First-principles data

We ran derived from perturbation theory for the dielectric response (r2SCAN) on SbAsO3 (P2_1) and found that its birefringence within the layers is 0.084. We ran derived from perturbation theory for the dielectric response (r2SCAN) on InGaS2 (P-1) and found that its birefringence within the layers is 0.354. When Au4P2S6 (C2/m) is calculated with derived from perturbation theory for the dielectric response (r2SCAN), the birefringence within the layers is 0.350. When AgC4N3 (P21/m) is calculated with derived from perturbation theory for the dielectric response (r2SCAN), the birefringence within the layers is 0.472. We ran derived from perturbation theory for the dielectric response (r2SCAN) on HgInTeCl3 (P2_1/m) and found that its birefringence within the layers is 0.088. When BiSeI (C2/m) is calculated with derived from perturbation theory for the dielectric response (r2SCAN), the birefringence within the layers is 0.150. We ran derived from perturbation theory for the dielectric response (r2SCAN) on GaSe (P-6m2) and found that its birefringence within the layers is 0.000. When InTeCl (Pm) is calculated with derived from perturbation theory for the dielectric response (r2SCAN), the birefringence within the layers is 0.323.